{"formula": "Ti2CS", "sg": "P63/mmc", "xc": "r2SCAN", "D_calc [g/cc]": 4.66, "energy relative to the most stable decomposition products [meV per atom]": -56, "cohesive energy of the solid [eV atom⁻¹]": 6.40, "electronic density of states at the Fermi level N(E_F) [per eV per atom]": 0.24, "experiment": "density 4.644 g/cm³ (Ti4C2S2 type, hexagonal, 298 K, theoretical density from lattice constants)"}